[HISS] oxygen vacancy near the a-SiO2/β-Ga2O3(-201) interface, site in the amorphous SiO2 film, 5.8 Å off interface 2, CN = 2 (Si) (remark: one site in one model; not converged with the cell's size; the same calculation in HSE06 missed its lab check): (+2/0) defect level above EV of β-Ga2O3 = 3.48 eV
[HSE06] N on O's site with added H near the interface of amorphous Al2O3 on β-Ga2O3(-201), 5.9 Å on the β-Ga2O3 side of interface 1 (remark: one site in one model; its depth differs with its charge; this method missed its lab check): (+1/0) defect level above EV of β-Ga2O3 = 1.25 eV